| crystal | functional | remark | result |
|---|---|---|---|
| CaSi on Si(001), with segregated H | r2SCAN with HSE06 band edges | this method failed its lab check | electron injection barrier 0.60 eV; hole injection barrier 0.52 eV |
| I4/mcm CuAl2(110) on a Fd-3m C(100) substrate | r2SCAN+rVV10 | - | shortest interatomic distance across the interface 1.95 angstrom; dipole-induced potential shift at the interface -1.25 eV |
| InP/Hg0.25Cd0.75S0.9375Se0.0625 on InP(110) | HSE06 with spin–orbit coupling | this method failed a lab check: barrier for electrons | conduction band offset ΔEc (positive if lower in InP) -0.428 eV |
| VSi2/GaAs(110) interface | r2SCAN meta-GGA | - | interfacial energy per unit area (γ_int) 1.76 J/m² |